When an O atom (neighbours Zn at 2.11 Å (which has 4 O), In at 2.17 Å (4 O), In at 2.31 Å (6 O), In at 2.35 Å (6 O), In at 2.54 Å (4 O); 2.87 Å from the defect) at an O vacancy (charge +1; the missing O was bonded to 4 In; nearest metals In at 1.9 Å, In at 2.0 Å, In at 2.5 Å, Zn at 2.9 Å and In at 3.0 Å) in amorphous In-Zn oxide (In:Zn = 1:2) is calculated with HSE06 on r²SCAN geometries (remark: not checked against measurements; a learned potential made the glass; it may ionize in a larger cell; this form is never the stable one in HSE06), the Fermi contact coupling A_iso of ¹⁷O is -96.0 MHz, the smallest-magnitude ¹⁷O A-tensor principal component is -75.0 MHz, the intermediate-magnitude principal component of the oxygen-17 hyperfine interaction is -77.0 MHz and the principal ¹⁷O HFCC (largest in magnitude) is -135 MHz.
We ran transition-state theory on r²SCAN+rVV10 on one Ne atom in vitreous HfSiO4 (at the migration bottleneck of one glass model, inside a ring with 3 Hf, 4 Si and 7 O members, centred 1.46 Å from the nearest atom before gas insertion, tightest contact 2.32 Å from guest Ne to host O) (remark: not checked against measurements; a learned potential made the glass; the top is approximate, as no saddle converged; uncertain by an order of magnitude or more; a real film may be far more permeable) and found that its log10 permeability coefficient (mol m⁻¹ s⁻¹ Pa⁻¹) for that cell at 25 °C, dilute gas is -34.3, its log10 permeability coefficient (mol m⁻¹ s⁻¹ Pa⁻¹) for that cell at 200 °C, dilute gas is -26.8, its log10 permeability coefficient (mol m⁻¹ s⁻¹ Pa⁻¹) for that cell at 400 °C, dilute gas is -22.9 and its log10 permeability coefficient (mol m⁻¹ s⁻¹ Pa⁻¹) for that cell at 900 °C, dilute gas is -19.0.
When the HCOOH adsorption complex on an amorphous SiO2 surface carrying Si-CH3 groups (4.1 groups/nm²) (coverage 0.69 per nm², reacted: C2H5O2 (with CH3 from the surface, on Si)) is calculated with rev-vdW-DF2//r²SCAN+rVV10 (remark: not checked against measurements; one small patch, and a learned potential made the glass; other products may be lower), the reactive adsorption energy E_ads vs. gas-phase adsorbate (more negative = stronger binding) is -1.03 eV.
We ran ωB97M-V//ωB97X-D3(BJ) on rearranged Ti(O)H2⁺ → TiH2 + O⁺ (gas phase) (remark: not checked against measurements; unsure, as CCSD(T) disagrees) and found that its ΔE of dissociation at 0 K is 13.50 eV.
We ran r²SCAN+rVV10 on BaZrO3 crystallized in a perovskite lattice (pseudomorphic (110) layer, biaxial strain ε∥ = -2%, Imma) (remark: not checked against measurements) and found that its calculated VBM–CBM gap is 3.8 eV.
We ran PW6B95-D3(BJ)//ωB97X-D3(BJ) on the gas-phase ligand-exchange reaction IrF6 + BCl3 → IrClF5 + BCl2F (remark: not checked against measurements; strong spin-orbit coupling is left out) and found that its transition-state enthalpy at 298 K (relative to the separated reactants, quartet path, step 1 of 2) is 43.6 kJ/mol.
We ran ωB97M-V//ωB97X-D3(BJ) on the gas-phase dissociation Mo(Me-amd)2⁺ → Mo(Me-amd) + Me-amd⁺ (rearranged) (Me-amd: N,N'-dimethylacetamidinato) (remark: not checked against measurements) and found that its ΔE of dissociation at 0 K is 7.55 eV.
We ran LAK on r²SCAN geometries on an H atom (of a hydroxyl; nearest O at 0.981 and 2.03 Å; its O has In at 2.20 Å (which has 5 O), In at 2.23 Å (6 O), Zn at 2.31 Å (3 O)) at interstitial H (charge -1; as a hydroxyl; nearest metals Zn at 2.6 Å, In at 2.6 Å, In at 2.7 Å, Ga at 2.8 Å and Ga at 3.1 Å) in amorphous 4:2:3 indium-gallium-zinc oxide (remark: such values missed their lab check, which had only other elements; a learned potential made the glass; it may ionize in a larger cell; metals trap two of the electrons, and in HSE06 such forms are almost never as stable as charge +1) and found that its nuclear quadrupole coupling constant C_Q of ²H is 0.251 MHz and its ηQ is 0.04.
We ran r²SCAN+rVV10 on one Pd atom on free-standing pristine monolayer 1H-MoS2, at 4% biaxial tension (where it lands) and found that its q_Bader(Pd) is 0.22 e, its μ_Pd (Hirshfeld) is 0.00 μ_B, its net spin magnetization is 0 μ_B, its minimum Pd–S distance is 2.34 Å and its minimum Pd–Mo distance is 2.72 Å.
When an isolated neutral Mn–Fe atom pair (lowest electronic state found, classical scattering, repulsive part of the potential, vs. center-of-mass energy) is calculated with scalar-relativistic CCSD(T) (remark: not checked against measurements; less sure, as one determinant describes the pair poorly), the σm at 100 eV is 2.86 Å², the σm at 300 eV is 1.82 Å², the σm at 1000 eV is 1.00 Å² and the σm at 3000 eV is 0.531 Å².
We ran ωB97M-V//ωB97X-D3(BJ) on gaseous Nb(NtBu)F2 (name: (tert-butylimido)difluoroniobium) and found that its Nb(4d) character of the hole left by vertical ionisation is 66 %, its Nb(5s) character of the hole left by vertical ionisation is 24 %, its contribution from outside the free atoms' occupied shells to the orbital emptied by vertical ionisation is 5 % and its RMS radius of the orbital vacated by vertical ionization is 1.5 Å.
We ran RPBE-D3//r²SCAN+rVV10 on O3/m-HfO2(-111), hydroxylated (terminal OH: 2.3 nm⁻², bridging OH: 2.3 nm⁻², H2O: 2.3 nm⁻²) (undissociated, 0.76 molecules/nm²) (remark: not checked against measurements) and found that its adsorption energy E_ads (negative = exothermic) is -0.40 eV.
We ran r2SCAN on C on Si's site next to interstitial H in β-Si3N4 (P63/m) (charge -1, Cs symmetry, atom: the defect's C, with 1 H and 3 N as neighbours) (remark: the defect has a further local mode, which wasn't calculated) and found that its on-site force constant along the stiffest axis (all other atoms fixed) is 53.4 eV/Å², its second-largest eigenvalue of the single-atom Hessian (all other atoms frozen) is 33.9 eV/Å² and its on-site IFC (softest axis, other atoms fixed) is 22.6 eV/Å².
When (1-ethyl-1,4-cyclohexadiene)(ethylbenzene)ruthenium adsorbed on a full inhibitor layer of 3-hexyne (bound by hexyne → C6H9* + ½ H2; 3.2 per nm²), less one molecule per cell, on clean (0001) facet of Ru (1.57 nm² supercell) is calculated with optB88-vdW//r²SCAN+rVV10 (remark: not checked against measurements), the non-dissociative adsorption energy (negative if bound) is -0.86 eV.
We ran rev-vdW-DF2 on bond cleavage in CH3CH2C* yielding CH3CHC* + H* on ε-TaN(10-11) terminated by N atoms (remark: not checked against measurements) and found that its reaction energy with each species adsorbed separately is -0.44 eV.
When trisilylamine adsorbed on hydroxylated rutile SnO2(110), with 4.7 terminal OH and 4.7 bridging OH per nm² (undissociated, 0.78 molecules/nm²) is calculated with RPBE-D3//r²SCAN+rVV10 (remark: not checked against measurements; depends on the slab's thickness; at best metastable, as a reacted form is lower in r2SCAN+rVV10), the adsorption energy E_ads (negative = exothermic) is -0.48 eV.
When an In atom (neighbours O at 2.18, 2.28, 2.34, 2.39, 2.40 and 2.46 Å; H at 1.90 Å; nearest metal Ga at 3.04 Å; 1.9 Å from the defect) at interstitial H (charge -1; as H on metal; nearest metals In at 1.9 Å, In at 2.0 Å, Zn at 3.1 Å, Zn at 3.2 Å and In at 3.3 Å) in amorphous In-Ga-Zn oxide (In:Ga:Zn = 2:1:2) is calculated with r2SCAN (remark: not checked against measurements; a learned potential made the glass; the structure isn't a minimum in HSE06; usually not the lowest form at this charge; without the cell's charged background, about 0.2 eV higher per unit of positive charge; with the core hole its sign may differ), the In 1s XPS binding energy shift (initial-state approximation) referenced to the mean of all In sites in the defect-free film is 0.41 eV and the initial-state ΔBE(In 1s) vs. the same atom without the defect is 0.48 eV.
We ran r²SCAN + T-matrix and Boltzmann transport on a Ta substitutional in diamond-cubic germanium (defect conc. 1E20/cm3, q = -1, 2 unpaired e⁻, excl. free-carrier scattering) (remark: this method missed its lab check on dopants that give free carriers; leaves out scattering by the defect's spin or reorientation) and found that its 200 K lattice thermal conductivity is 46.6 W/m·K, its 400 K lattice thermal conductivity is 27.0 W/m·K and its 600 K lattice thermal conductivity is 19.1 W/m·K.
When the aqueous conversion of [Cu(C3H4N2)2]⁺ (linear, singlet, ligand bound by 2 ring N, protonated at ring N ×2) to [Cu(C3H4N2)2(H2O)]⁺ (T-shaped, singlet, ligand bound by 2 ring N, protonated at ring N ×2) (balanced by liquid water; ligand, in any protonation state: pyrazole) is calculated with ωB97M-V/SMD//B3LYP-D4 with no outer waters (remark: not checked against measurements), the standard Gibbs energy difference (products − reactants) at 25 °C is 9.3 kJ mol⁻¹.
We ran ωB97M-V/SMD//B3LYP-D4 on the third transition state in the aqueous cleavage of the Si-O bond of Si(OH)2F-OH by HF (3 further explicit waters, etchant at 1 mol/L, associative path; at this point: Si-O breaks) and found that its Wiberg index of the scissile Si–O bond to the leaving group is 0.20, its intrinsic atomic orbital partial charge on the central silicon atom is 2.01 e and its partial charge on the leaving oxygen from intrinsic atomic orbital analysis is -0.77 e.
When the gas-phase dissociative electron attachment e⁻ + EtCOMe → CH3CH2CO⁻ + CH3 (parent molecule: 2-butanone) is calculated with PBE0-D3(BJ)//ωB97X-D3(BJ) (remark: not checked against measurements), the minimum energy thermochemically required for the reaction at 0 K is 3.27 eV.
When outward diffusion of O at the Al(111) surface (2.0 O atoms/nm², from its most stable site up to 2.15 Å deep to that on the surface) is calculated with RPBE on rescaled rev-vdW-DF2 geometries, the overall ΔE‡ (no ZPE correction) is 1.02 eV.
We ran r2SCAN on an In atom (bonded to 5 O at 2.07 to 2.21 Å) in a-InGaZnO4 (cooling rate 3 K/ps) (quenched structure 5, no defects) (remark: such values missed their lab check, which had only other elements; a learned potential made the glass) and found that its ¹¹⁵In quadrupolar coupling constant C_Q is 276 MHz and its ηQ is 0.73.
When an isolated neutral Li–Tc atom pair (pair energy minus the sum of the isolated-atom energies, lowest state found) is calculated with scalar-relativistic CCSD(T) (remark: not checked against measurements), the pair interaction energy at an interatomic distance of 0.1 Å is 8805.9 eV, the pair interaction energy at an interatomic distance of 0.125 Å is 6073.2 eV, the pair interaction energy at an interatomic distance of 0.15 Å is 4393.2 eV, the pair interaction energy at an interatomic distance of 0.2 Å is 2567.1 eV, the pair interaction energy at an interatomic distance of 0.25 Å is 1668.2 eV and the pair interaction energy at an interatomic distance of 0.3 Å is 1143.7 eV.